1. ordered Ga₀.₄Al₀.₆P₀.₄As₀.₆ in #44: GGA-PBEsol calculated VBM–CBM gap 1.28 eV
2. Cu₂Ag₂Co in #160, (0001) biaxial strain, ε = +1%: MACE-MPA-0 (machine-learned potential) volume per atom 14.6 Å³ per atom
3. Al₂NP in #156, (112̄0) biaxial strain, ε = +1%: PET-OMAD-S (machine-learned potential) volume per atom 15.1 Å³ per atom
4. PbNiCu₂S₄ in #82: SevenNet-0 (machine-learned potential) G_VRH 10.28 GPa, Hill-averaged Young's modulus 29.20 GPa, elastic modulus C11 75.65 GPa, elastic modulus C12 60.47 GPa, elastic modulus C13 56.28 GPa, elastic modulus C33 63.22 GPa
5. Ni₅PtFe₂Mn₂ in #99, ε = +1% along [001], all other strain components zero: RPBE mean density of states in a window of roughly ±0.2 eV centred on EF 0.976 states/eV per atom, spin polarization around the Fermi energy -48.37 %, largest single-site spin moment (m_max) 3.486 Bohr magnetons
6. ordered GaSe₀.₂₅S₀.₇₅ in #156, (0001) biaxial strain, ε = -1.6%: r2SCAN+D3(BJ) volume per atom 21.8 Å³ per atom
7. W3MoS8 in P-6m2, -1.5% biaxial strain in the (0001) plane: PBE+D3(BJ) strain energy per atom 7.784 meV per atom, average in-plane stress (tensile positive) -4.742 GPa
8. SnSi₃CGe₃ in #8, +0.75% strain applied along the [010] axis: PET-MAD-S 1.6 (machine-learned potential) volume per atom 19.5 Å³ per atom